First-principles data

Crystal	System	Functional	Remark	Result
a-Al2O3 slab with 7.2 surface OH per nm²	reaction Mo(CO)6 → Mo(CO)5* + CO at a full inhibitor layer of 1,2,4-triazole (bound by triazole + OH* → C2H2N3* + H2O; 2.7 per nm²), 1.11 nm² cell	r2SCAN+rVV10	one patch of a glass that a learned potential made; the slab has a lower form	reacting Mo···O separation at the transition state 2.75 Å; reacting Mo···C separation at the transition state 2.74 Å
a-Si3N4 surface bearing 4.3 NH2 groups and 4.3 NH groups per nm²	reaction [C2F3O2]* + MoCl5 → Cl* + [C2F3O2]MoCl4 at a full inhibitor layer of CF3COOH (bound by CF3COOH + NH2* → C2O2F3* + NH3; 3.4 per nm²), less one molecule per cell,, 1.16 nm² cell	r2SCAN+rVV10	one patch of a glass that a learned potential made; the slab has a lower form	reacting Mo···O separation at the transition state 2.44 Å; reacting Cl···Si separation at the transition state 2.43 Å; reacting Mo···Cl separation at the transition state 2.36 Å; reacting O···Si separation at the transition state 2.26 Å